DFT results

GdU2O6 (space group Imm2) by r2SCAN+U → formation energy -3.7 eV/atom